Computed values

When In6GaAlN8 [Pm] (-1.5% biaxial strain in the (001) plane, other dimensions held) is calculated with DFT (PBE), the mean distance to the closest neighbouring atom is 2.059 Å, the shortest Al nearest-neighbour distance is 1.874 Å and the longest Al–X distance (X = first-shell neighbor) is 2.023 Å.

We ran DFT (PBE) on PtPd3CuAl3 [#99] and found that its enthalpy of formation is -0.75 eV per atom.

We ran DFT (PBE) on InAlN2 [P3m1] and found that its crystal density is 5.314 g/cc, its mean distance to the closest neighbouring atom is 1.992 Å, its unit-cell parameter a is 3.347 Å, its cell parameter along the c axis is 16.41 Å and its mean distance d_avg of the 4 nearest atoms from the In site is 2.131 Å.

We ran DFT (LDA) on InGaAl2N4 [P-42m] (+4.5% biaxial strain in the (100) plane, other dimensions held) and found that its mean distance to the closest neighbouring atom is 1.989 Å, its shortest Ga nearest-neighbour distance is 2.015 Å and its longest Ga–X distance (X = first-shell neighbor) is 2.015 Å.

We ran DFT (PBEsol) on W3Mo2 [#69] (-1.2% biaxial strain in the (100) plane) and found that its longest Mo–X distance (X = first-shell neighbor) is 2.712 Å and its strain along the (100) plane normal is 0.892 %.

When Ca2Cu3O4Cl2 [I4/mmm] is calculated with SevenNet-0 (machine-learned potential), the average volume per atom is 16.0 Å³/atom.

When sphalerite ZnSe (+1% biaxial strain in the (111) plane) is calculated with DFT (PBE) (remark: doubtful), the ε(0) is 11.1. As measured, unstrained ZnSe (F-43m) has a static permittivity of 9.1 (clamped).

When SiGe [#156] is calculated with SevenNet-0 (machine-learned potential), the average volume per atom is 21.9 Å³/atom.